gaseous Sn(NH2), name: amidotin; r²SCAN-D4//ωB97X-D3(BJ) (remark: not checked against measurements); VIE 6.72 eV; adiabatic ionization energy 6.70 eV; VEA 0.49 eV; adiabatic electron affinity 0.68 eV; vertical detachment energy (VDE) of the anion 0.87 eV
gaseous Mn(MeCp), name: (methylcyclopentadienyl)manganese; PBE0-D3(BJ)//ωB97X-D3(BJ); VIE 6.79 eV; adiabatic ionization energy 6.60 eV